Crystal & Symmetry & System & Functional & Remark & Result & experimental value \\
\hline
SnPtO4 & C2/m & sheet, 1 layer & HSE06+D3 & - & VBM depth below vacuum 8.61 eV & - \\
Sn2GeC & C2/m & - & PBEsol & - & atomic volume 21.7 Å^3/atom & - \\
MnAl & Pmma & - & HSE06 & doubtful: it includes the strain energy of another functional's geometry & formation energy per atom 0.02 eV per atom & MnAl (phase not stated): formation enthalpy -43.4 kJ/mol, or -0.225 eV/atom \\
Pb3Sn2S3Se2 & I4mm & (110) surface plane, t_film = 11.8 Å & LDA & doubtful: it includes the strain energy of another functional's geometry & surface energy 0.26 J/m² & - \\